Simulation summary

HgAs2 (Pna21)
functional: TASK
remark: doubtful
orientationally averaged effective hole mass (harmonic average): 0.350 m₀

C16H4Cl4N4 (P-1)
functional: r2SCAN+D3(BJ)-ATM
remark: doubtful
orientationally averaged effective hole mass (harmonic average): 1.391 m₀

Ge2Pt3SiTi3 (Imm2), ε_biax = -1.6% in the (001) plane
functional: DFT-PBEsol
orientationally averaged effective hole mass (harmonic average): 0.692 m₀
strain energy per atom: 5.614 meV per atom
average in-plane stress (σ_xx + σ_yy)/2 (tensile > 0): -3.207 GPa

NiSbY (F-43m), (001) plane strained biaxially by +1.6%, remaining dimensions unchanged
functional: DFT (LDA)
remark: doubtful: the gap is so narrow that the bands may be inverted
orientationally averaged effective hole mass (harmonic average): 0.256 m₀

ordered In0.5Al0.25Ga0.25Se (P1), ε_biax = -1.6% in the (010) plane
functional: DFT-PBEsol
orientationally averaged effective hole mass (harmonic average): 0.294 m₀
strain energy per atom: 2.454 meV per atom
average in-plane stress (σ_xx + σ_yy)/2 (tensile > 0): -0.929 GPa

Ba3MoO6 (C2/m), +2.25% shear strain between [100] and [010]
functional: DFT-PBEsol
orientationally averaged effective hole mass (harmonic average): 1.800 m₀
strain energy per atom: 0.190 meV per atom
σ_shear: 0.167 GPa

Cd3PbSeTe3 (R3m)
functional: BLYP
orientationally averaged effective hole mass (harmonic average): 1.702 m₀

CdBe2HgTe4 (I-42m)
functional: DFT-PBEsol
orientationally averaged effective hole mass (harmonic average): 0.196 m₀